* Sr8MgAl3Nb4O24 [Pm-3m]: r2SCAN rigidity modulus 105 GPa, Young modulus 261 GPa